Computed values

Calculations on the (110) surface plane of tiemannite (HgSe) (4.3 Å film) with r2SCAN+rVV10 yield a calculated band gap Eg of 1.35 eV. When bulk HgSe (F-43m) is measured, the band gap is 0.0 eV (zero-gap material).

Calculations on a (110) film of MnNi2 (about 8 Å thick) with DFT (PBEsol) yield a calculated band gap Eg of 0.00 eV.